Computed values

r2SCAN+rVV10 run on Tl2CS3 (C2/c), (311) surface finished: specific surface energy = 0.32 J m-2
r²SCAN run on KPdNb3O9 (Pnc2), (110) surface finished: specific surface energy = 0.88 J m-2
r²SCAN run on C5 N15 Si4 Zr16 (P3m1), (10-10) face finished: specific surface energy = 2.26 J m-2
r²SCAN run on corundum-type Mg4Ta2O9, (10-11) face finished: specific surface energy = 1.36 J m-2
r2SCAN+rVV10 run on Ag2 Be1 Se4 Sn1 (I-4), (101) face finished: specific surface energy = 0.48 J m-2
r2SCAN+rVV10 run on Cs1 La3 Te4 (R-3m), (01-18) face finished: specific surface energy = 0.45 J m-2
r²SCAN run on Ac1 Ge1 Pb1 (Cmcm), (010) face finished: specific surface energy = 0.65 J m-2
r²SCAN run on B1 Cu1 Pt2 (P63/mmc), (10-13) face (remark: perhaps lowered by a distortion) finished: specific surface energy = 1.42 J m-2
r²SCAN run on ErCo3Si2 (Imma), (130) surface, no spin finished: specific surface energy = 2.43 J m-2
r²SCAN run on Cd1 Mg2 P2 (I-42d), (001) face (remark: may be polar) finished: specific surface energy = 0.88 J m-2
r²SCAN run on Ge1 Os5 Ta1 Ti3 (P21/m), (100) face finished: specific surface energy = 2.87 J m-2
r²SCAN run on Al1 Os2 Ta1 (Fm-3m), (211) face finished: specific surface energy = 3.53 J m-2
r²SCAN run on Au1 B1 Ge7 Ni16 Pt15 Si24 (P1), (001) face, spin polarization neglected finished: specific surface energy = 1.12 J m-2
r²SCAN run on Ni1 O4 Zn2 (P4122), (001) face, spin polarization neglected (remark: may be polar) finished: specific surface energy = 1.44 J m-2
r2SCAN+rVV10 run on Ge2 Ir1 Ni1 (Pmc21), (111) face, spin polarization neglected finished: specific surface energy = 1.98 J m-2
r²SCAN run on Ir7 Ta1 (Fm-3m), (110) face finished: specific surface energy = 3.11 J m-2
r²SCAN run on Be1 Ga5 Mg3 (P321), (20-21) face finished: specific surface energy = 0.96 J m-2
r²SCAN run on B8 Cd4 Pb1 Zr5 (P-6m2), (0001) face finished: specific surface energy = 0.13 J m-2
r²SCAN run on Hf2 Re1 W3 (R-3m), (11-23) face finished: specific surface energy = 3.28 J m-2
r²SCAN run on ordered PdHg0.75Cd0.25 (I4/mmm), (100) face finished: specific surface energy = 0.96 J m-2
r²SCAN run on ordered ReGa0.5Al0.5Si (P4mm), (101) face (remark: may be polar) finished: specific surface energy = 2.54 J m-2
r2SCAN+rVV10 run on LiCdGaO3 (R-3m), (0001) surface finished: specific surface energy = 0.19 J m-2
r²SCAN run on Ba1 Br1 O3 V1 (Pnma), (100) face finished: specific surface energy = 0.24 J m-2
r²SCAN run on Y2MgNiO6 (P21/c), (112) surface, no spin finished: specific surface energy = 1.56 J m-2